Simulation summary

## amorphous gallium zinc oxide with an atomic Ga:Zn ratio of 1:5, Zn atom (bonded to 4 O at 1.95 to 2.05 Å), defect-free, quenched sample 5
LAK on r2SCAN geometries results
remark: such values missed their lab check; a learned potential made the glass
quadrupole coupling C_Q of ⁶⁷Zn: 22.8 MHz

## amorphous indium zinc oxide with an atomic In:Zn ratio of 1:5, Zn atom (bonded to 5 O at 2.04 to 2.35 Å), defect-free, quenched sample 6
r2SCAN with semicore states results
remark: such values missed their lab check; a learned potential made the glass
quadrupole coupling C_Q of ⁶⁷Zn: 5.6 MHz